First-principles data

Formula, Space group, Method, Remark, Fermi surface area (both spin channels included) [Å⁻²], v_F (Fermi-surface average) [×10⁵ m/s], Density of states at the Fermi level [states/(eV atom)]
YCoGe2, #63, RPBE, not checked against measurements, 22.4, 5.41, 0.496